We ran transition-state theory on optB88-vdW//r²SCAN+rVV10 (no better than guessing on published processes) on the initial uptake of MoO2Cl2 after the inhibitor butanethiol (100 Pa; a full layer wherever it stays) on clean (111) surface of platinum in comparison with amorphous HfO2 bearing 6.7 OH per square nanometer (at 10 Pa precursor) (remark: r2SCAN+rVV10 missed its lab check on sticking probabilities; first steps on ideal surfaces, not a film's selectivity; one patch of a glass that a learned potential made; the limits are for a further step that takes 1 s or no time; this approach missed its lab check on selectivity; uptake on Pt(111) is rough) and found that its lower bound on the uptake rate on Pt(111) relative to that on HfO2 at 250 °C, as log10 is -26.0 and its upper bound on log10 of the uptake-rate ratio, Pt(111) to HfO2, at 250 °C is -12.2.